Computed values

compound, space group, system, theory, theoretical smallest direct gap [eV]
HfZrO4, Pc, "(010) surface, 5.0 Å film", GGA-PBEsol, 3.518